stannite CZTSe, manganese-for-copper substitution (Mn_Cu), 1-in-8 replacement; HSE (remark: doubtful: the moment doesn't fit the electron count, so bands are partly filled on this k-mesh); calculated maximum gap around the Fermi energy: 0.400 eV; calculated energy of the lowest unoccupied state relative to the highest occupied state: 0.000 eV; net magnetic moment of the simulation cell (spin only): 4.751 μ_B; highest spin moment of any atom: 4.409 μ_B; vs measured: undoped Cu2ZnSnSe4 (kesterite): band gap 1.0 eV (direct)
Ga2AlBAs4 in P-42m, neutral As vacancy, 64-atom cell; r²SCAN; calculated maximum gap around the Fermi energy: 0.727 eV; calculated energy of the lowest unoccupied state relative to the highest occupied state: 0.000 eV
Sr3VN3 in Cmcm, no. 63, neutral nitrogen interstitial (N_i), 28-atom supercell; GGA-PBEsol (remark: doubtful); calculated maximum gap around the Fermi energy: 0.674 eV
fluorite calcium fluoride, niobium-for-calcium substitution (Nb_Ca), 7.69% Nb-doped; r²SCAN; calculated maximum gap around the Fermi energy: 6.277 eV; vs measured: undoped CaF2 (Fm-3m): band gap 12.0 eV (298 K)